Hf2GeS4Se2 [Cm], -1.5% uniaxial strain along [010], other dimensions held / HSE06+D3(BJ) / lowest optical phonon at the zone centre (negative if imaginary) 55.97 cm⁻¹